Computed values

## Cd2MgTe6Zn3 [Pmm2]
WC results
theoretical band gap: 0.9 eV